Computed values

When Gd2CuO4 (I4/mmm) (-2.4% uniaxial strain along [100], other dimensions held) is calculated with DFT (r2SCAN), the density of states within about 0.2 eV of the Fermi level is 0.095 states/eV per atom, the spin polarisation near the Fermi level is -5.40 % and the largest spin moment on one atom is 6.744 μB. When In5AlP3Sb3 (Amm2) (+1.6% uniaxial strain along [010]) is calculated with DFT-PBEsol, the volume is 23.7 Å³ per atom. Experimentally, F2 (solid) has a density of 1.9 g/cm³. We ran HSE06+D3 on elemental fluorine (I4/m) and found that its density is 1.794 g/cm³ and its mean distance to the nearest neighbour is 1.390 Å. When Rb2LiMnH6 (P-3m1) is calculated with r2SCAN+rVV10, the largest spin moment on one atom is 1.700 μB and the orbital moment of the most magnetic element is -0.010 μB. When W4MoGe3 (I4/mcm) is calculated with hybrid DFT (HSE06), the calculated band gap is 0.00 eV. We ran DFT (r2SCAN) on B6P5As (Cm) (remark: doubtful) and found that its mean electron effective mass is 0.30 electron masses. When Pb2Cd3SeTe4 (Immm) is calculated with hybrid DFT (HSE06), the calculated band gap is 0.00 eV. We ran SevenNet-0 (machine-learned potential) on Mn7LiCu4 (Pmm2) and found that its formation energy is 0.26 eV per atom. We ran SOGGA11 on HMnOI (Cmc21) (remark: doubtful) and found that its mean electron effective mass is 1.85 electron masses. We ran SOGGA on Pb2Sn4ZnCdTe8 (Fmmm) and found that its volume is 29.5 Å³ per atom. We ran DFT-PBEsol on YScTaNbO8 (P2) (+2% uniaxial strain along [100]) and found that its calculated smallest direct gap is 3.864 eV. When Al2Se3S2 (Cm) (on the lattice of Ga2Se3S2) is calculated with DFT-PBEsol, the shear modulus (Hill average) is 23.77 GPa, the Young's modulus (Hill average) is 54.10 GPa, the Poisson's ratio (Hill average) is 0.138, the longitudinal speed of sound in a polycrystal is 3.896 km/s and the transverse speed of sound in a polycrystal is 2.525 km/s.